K3PaV2Se6 in C2/m, monoclinic was studied in r2SCAN+rVV10, where its hole mass (at 6° from [101]) equals 21 m_e, its hole mass (at 15° from [10−1]) equals 34 m_e and its hole mass (along b) equals 37 m_e.